GGA-PBEsol gives a (010)-cut slab of W$_2$MoVO$_8$ (slab thickness of about 10 Å, surface indexed in the ordered cell) (remark: doubtful) a vacuum work function of 5.05 eV.